crystal; space group; system; functional; remark; result
V_O–N complex near the a-Al2O3/a-InGa3Zn2O8 interface; -; 2.6 angstroms inside the InGa3Zn2O8 (amorphous) from interface 1; HSE; one site in one model; "total spin magnetisation in charge state +1 0.00 μ_B; nearest-neighbor distance of the N atom, to O, charge state +1 1.477 angstrom; intrinsic atomic orbital (IAO) partial charge of N in charge state +1 -0.81 e"
aluminium; Fm-3m, cubic; cleavage through a sheet of Os on Al sites in the (111) plane, osmium sheet concentration 3.63/nm², equivalent to 1 in every 4 primitive planar cells, neutral supercell, split at an interlayer distance of 2.30 Å; RPBE on rescaled r²SCAN geometries; not checked against measurements; "change in unrelaxed cleavage energy per Os atom with respect to the pristine crystal 0.80 eV; maximum traction under rigid separation (estimated at the r2SCAN peak-traction opening) 14.5 GPa; peak traction change Δσ_max/σ_max,0 relative to the pure crystal (estimated at the r²SCAN peak opening) 33.7 %"
amorphous HfO2 surface with an OH density of 6.7 nm⁻²; -; inhibitor layer of pentanenitrile (bound by BuCN + H* → C5H10N*), 1.19 nm² of surface per supercell; r²SCAN+rVV10; "this method missed its lab check on layers' densities and losses; one patch of a glass that a learned potential made; this layer may not form"; "differential reaction energy per molecule between coverages of 0 and 0.8 nm⁻² -1.43 eV; differential reaction energy per molecule between coverages of 0.8 and 1.7 nm⁻² -1.63 eV; differential reaction energy per molecule between coverages of 1.7 and 2.5 nm⁻² -1.29 eV; differential reaction energy per molecule between coverages of 2.5 and 3.3 nm⁻² -1.31 eV; differential reaction energy per molecule between coverages of 3.3 and 4.2 nm⁻² -0.86 eV"
Ne–Ta pair (neutral atoms, isolated); -; lowest electronic state found, positive when Ta carries the partial positive charge; scalar-relativistic r²SCAN; -; "permanent dipole moment (PDM) at R = 0.6 Å -5.19 D; permanent dipole moment (PDM) at R = 0.7 Å -2.55 D; permanent dipole moment (PDM) at R = 0.8 Å -2.46 D; permanent dipole moment (PDM) at R = 0.9 Å -2.74 D; permanent dipole moment (PDM) at R = 1 Å -2.63 D; permanent dipole moment (PDM) at R = 1.1 Å -2.33 D"
antiperovskite Sc3InN; Pm-3m, cubic; cell and coordinates from the r²SCAN meta-GGA; LAK; -; "areal ballistic conductance for transport normal to the (001) plane 0.403 ×10¹⁵ S/m²; areal ballistic conductance for transport normal to the (110) plane 0.377 ×10¹⁵ S/m²; areal ballistic conductance for transport normal to the (111) plane 0.376 ×10¹⁵ S/m²"
amorphous SiOₓ with x = 1.75 (modelled as Si40O70); -; reaction Si-O + H2O → Si-OH + H-O of one molecule with one Si-O bond, at one 1.63 Å bond picked as typical, with the attacked Si bonded to 4 O, and the leaving O to 2 Si at an angle of 139° to the bond; r²SCAN on r²SCAN+rVV10 geometries; "barely checked against measurements; the glass is a bond-switching model; probably about 0.2 eV too low, to judge by coupled cluster on molecules; the highest of 2 saddles; a higher saddle may lie on the way"; "reaction barrier measured from the free molecule and the empty glass 1.67 eV; ΔE‡ relative to the molecule's lowest minimum beside the bond 2.09 eV"
gas-phase reaction MoO2(iPr-amd)2 + NH3 → MoO2(NH2)(iPr-amd) + HiPr-amd; -; iPr-amd: N,N'-diisopropylacetamidinato; ωB97M-V//PBE0-D3(BJ); "not checked against measurements; the barrier from the reactants' complex may be much higher"; "one-step barrier height in enthalpy at 298 K with respect to the free reactants 72.6 kJ mol⁻¹; Δ‡G (one step, 298 K, 1 bar, from separated reactants) 127 kJ mol⁻¹; Δ‡G (one step, 500 K, 1 bar, from separated reactants) 162 kJ mol⁻¹; Δ‡G (one step, 700 K, 1 bar, from separated reactants) 196 kJ mol⁻¹"
gas-phase formation of SiHCl(CH3)2 and CH3SiH2SiH3 from SiCl(CH3)3 and Si2H6 via ligand exchange; -; -; r²SCAN-D4//ωB97X-D3(BJ); not checked against measurements; enthalpy of the singlet transition state relative to the separated reactants at 298 K 267.7 kJ mol⁻¹
gaseous NiH2⁺; -; doublet, rearranged, cation of: nickel dihydride; ωB97X-D3(BJ); -; ZPVE 0.401 eV
the gas-phase reaction ScBr → Sc + Br; -; -; a collision-limit estimate on CCSD(T)//PBE0-D3(BJ); "not checked against measurements; a ground state's spin is unsure; the program warned about an electronic state"; "upper limit of log10 k∞ (k∞ in s⁻¹) at 200 °C -25.8; upper limit of log10 k∞ (k∞ in s⁻¹) at 300 °C -18.7; upper limit of log10 k∞ (k∞ in s⁻¹) at 400 °C -13.6"
amorphous InGaZnO4; -; "O atom (bonded to 1 In, 1 Ga and 1 Zn; 3.01 Å from the defect) at interstitial H (charge -1; as H on metal; nearest metals Ga at 1.6 Å, Zn at 1.7 Å, In at 2.9 Å, Zn at 3.0 Å and Zn at 3.5 Å)"; r²SCAN; "such values missed their lab check; a learned potential made the glass; usually not the lowest form at this charge; includes a lasting rearrangement of the glass"; "C_Q(¹⁷O) 5.23 MHz; EFG asymmetry parameter η 0.14"
Li2MgPb; Fm-3m; r2SCAN structure; r²SCAN + spin-orbit coupling + Boltzmann transport with a constant relaxation time; "the same calculation in r2SCAN missed its lab check on Hall coefficients for a constant mean free path; the mean Hall coefficient's sign depends on the scattering that is assumed"; ordinary R_H (295 K, B → 0) -4.93 ×10⁻¹⁰ m³/C
Hf/1H-MoS2 free-standing monolayer with one S2 double vacancy, both S atoms of a column removed (one Hf atom); -; -; RPBE on r²SCAN+rVV10 geometries; the same calculation in r2SCAN+rVV10 missed its lab check; "E_ads at the most favorable site, referenced to the isolated atom, positive for binding 5.28 eV; transition-state energy for penetration relative to the free atom -1.11 eV; energy change from an adatom on the pristine sheet to the most stable site -3.35 eV; transition-state energy for passing through the sheet, relative to an adatom on the pristine sheet 0.82 eV"
3C-carborundum; F-43m, cubic; Pt interstitial; HSE; -; "distance between Pt and its nearest neighbor C in the +2 charge state 1.85 angstrom; distance between Pt and its nearest neighbor C in the +1 charge state 1.96 angstrom; distance between Pt and its nearest neighbor C in the 0 charge state 1.99 angstrom"
O–S pair (neutral atoms, isolated); -; lowest-energy state found, classical scattering from the repulsive branch, as a function of c.m. collision energy; scalar-relativistic LDA; not checked against measurements; "transport cross-section σ_tr at E = 100 eV 1.96 Å²; transport cross-section σ_tr at E = 300 eV 1.16 Å²; transport cross-section σ_tr at E = 1000 eV 0.480 Å²; transport cross-section σ_tr at E = 3000 eV 0.191 Å²"
moly disilicide; I4/mmm, tetragonal; -; r²SCAN + defect scattering theory; "not checked against measurements; this defect holds the excess only below a site fraction of about 6e-09 at 400 °C; only the initial slope, as a whole at.% may add far less; may not be converged with the cell's size"; residual resistivity per at.% excess Mo in the dilute limit, with Si vacancies as the compensating defect 699 μΩ-cm
CH2NH2* → CH2* + NH2* on Ni-terminated δ-Ni2Si(100) (lattice parameters b < a < c); -; -; harmonic transition-state theory on rev-vdW-DF2; this method missed its lab check on barriers; "log10 of the forward rate constant in s⁻¹ at 200 °C 1.9; log10 of the forward rate constant in s⁻¹ at 300 °C 4.0; log10 of the forward rate constant in s⁻¹ at 400 °C 5.4; 300 °C reverse rate constant per site at unit coverages, log10(k/s⁻¹) 1.3"
gaseous GeH2(NMe2)2; -; name: bis(dimethylamino)germane; r²SCAN-D4//ωB97X-D3(BJ); not checked against measurements; "IP_vert 7.44 eV; adiabatic ionization energy 7.19 eV"
gold; Fm-3m, cubic; free-standing 0.77 nm diameter [111] nanowire, 19 atoms per unit cell, T = 300 K, transport along the wire axis; r²SCAN; "not checked against measurements; partly reconstructed from the ideal cut"; "conductance in the ballistic limit 3.94 G₀; ballistic conductance per unit cross-sectional area 0.654 ×10¹⁵ S/m²; area-normalized ballistic conductance relative to bulk 0.774; (σ/τ)/(σ/τ)_bulk at equal constant τ 0.509"
C-type yttrium sesquioxide; -; oxygen divacancy, charge +1, spin 1/2, about C2 symmetry, nucleus: O with 4 Y at 2.25 to 2.36 Å, 4.72 Å from the atom with the most spin, mean of 2 alike; HSE; -; "smallest-magnitude principal value of the ¹⁷O hyperfine tensor -3.05 MHz; ¹⁷O A-tensor eigenvalue of intermediate magnitude -3.30 MHz; ¹⁷O HFC principal value A_ii (greatest in magnitude) -6.44 MHz; core correction A_1c to the ¹⁷O Fermi-contact hyperfine coupling 0.55 MHz"
scission of TiF4* into TiF3* and F* on γ-TiAl(110) terminated by Al; -; -; rev-vdW-DF2; -; "length of the breaking Ti-F bond in the transition state 3.14 angstrom; imaginary frequency of the transition state (magnitude, rigid slab) 162 cm^-1; Q_ads^TS (Bader, net) -2.36 e; ΔZPE‡ (forward) -0.04 eV"
CH3F adsorbed on RhSi(011) (MnP type, b < a < c setting) with Si termination; -; -; optB88-vdW//rev-vdW-DF2; the same calculation in rev-vdW-DF2 missed its lab check; "chemisorption or physisorption energy (negative if bound) -0.34 eV; ΔE_f (vs. CH4(g), HF(g), H2(g)) 0.73 eV"
CH3C* → CH2C* + H* on Al/Sc-terminated Al3Sc(111); -; -; RPBE//rev-vdW-DF2; -; barrier height from the adsorbed reactant to the transition state 0.70 eV
single Ca adatom on a free-standing pristine 1T-HfS2 monolayer; -; -; HSE06+rVV10 on r²SCAN+rVV10 geometries; "the same calculation in r2SCAN+rVV10 missed its lab check; may not be converged"; transition-state energy for penetration relative to the free atom 2.10 eV
wurtzite AlN with Hf on 6.25% of the cation sites and compensating vacancies on 2.08% of the cation sites; -; (0001) film at -1% biaxial strain, one quasi-random Al44Hf3N48 cell; r²SCAN; not checked against measurements; "a lattice parameter 3.111 angstrom; c-axis lattice parameter 5.035 angstrom"
CF2/monolayer WS2, freestanding; -; adsorbed without dissociation, 0.72/nm²; RPBE-D3//r²SCAN+rVV10; not checked against measurements; E_slab+ads − E_slab − E_ads,free -0.13 eV
intermediate in the aqueous cleavage of the Si-H bond of Si(OH)F2-H by HF; -; "3 further explicit waters, etchant at 1 mol/L, associative path; at this point: adduct"; ωB97M-V/SMD//B3LYP-D4; -; "Si-H WBO (bond to leaving group) 0.83; IAO net charge q(Si) of the central atom 1.76 e; q_IAO(leaving H) -0.24 e"
Pt adatom on a free-standing 1T-PtS2 monolayer containing a single top-layer S vacancy; -; adatom arriving from the upper side, at its relaxed position, 47-atom periodic layer; r²SCAN+rVV10; -; "highest occupied eigenvalue aligned to the electrostatic vacuum potential on the atom's side -6.59 eV; lowest unoccupied eigenvalue aligned to the electrostatic vacuum potential on the atom's side -4.48 eV"
CH3CCH adsorbed on Al-terminated Al3Ta(110); -; -; detailed balance with unit sticking on RPBE//rev-vdW-DF2; the same calculation in rev-vdW-DF2 missed its lab check on binding energies; "log10(k_des/s⁻¹) at 200 °C 7.9; log10(k_des/s⁻¹) at 300 °C 9.5; log10(k_des/s⁻¹) at 400 °C 10.6"
Gd/Nb co-doped tetragonal HfO2 (P42/nmc) with 3.12% Gd and 3.12% Nb on the cation sites; -; fully relaxed Hf30GdNbO64 supercell, one special quasi-random structure; r²SCAN+rVV10; this method missed its lab check; total energy relative to the ferroelectric orthorhombic phase (Pca21) 67.5 meV per formula unit
elementary step O3* → O2* + O* on Cl-covered Rh(111) with 4.0 preadsorbed Cl atoms per nm²; -; slab area 1.01 × 10⁻¹⁴ cm² per cell; optB88-vdW//rev-vdW-DF2; "not checked against measurements; an adsorbed state may be short-lived; it may split as it lands"; ΔE_rxn (species adsorbed separately) -2.27 eV
Sn-doped CaTiO3 perovskite (2 Sn replacing Ti per 8 f.u.); -; single stress-free SQS cell, P21, axes a_pc ≤ b_pc ≤ c_pc; PBEsol on r²SCAN+rVV10 geometries; not checked against measurements; "mean Born effective charge Z*_aa of Ti 6.72 e; average Born dynamical charge of Ti along b 6.45 e; mean Born effective charge Z*_cc of Ti 6.31 e; mean Born effective charge Z*_aa of O -2.83 e; average Born dynamical charge of O along b -2.86 e; mean Born effective charge Z*_cc of O -2.82 e"